DFT results

Q: What does r²SCAN+rVV10 give for a CuInP2S6-type monolayer of CuBiP2Se6 (uniform polarization reversal at fixed lattice, starting with the dipole pointing up, s is the path length over all atoms) (remark: not checked against measurements)?
A: The electrostatic potential jump across the slab at s = 0.33 Å, top minus bottom vacuum is 0.28 V, the electrostatic potential jump across the slab at s = 0.71 Å, top minus bottom vacuum is 0.23 V, the electrostatic potential jump across the slab at s = 1.01 Å, top minus bottom vacuum is 0.17 V, the electrostatic potential jump across the slab at s = 1.29 Å, top minus bottom vacuum is 0.13 V, the electrostatic potential jump across the slab at s = 1.79 Å, top minus bottom vacuum is 0.05 V and the electrostatic potential jump across the slab at s = 2.13 Å, top minus bottom vacuum is 0.00 V.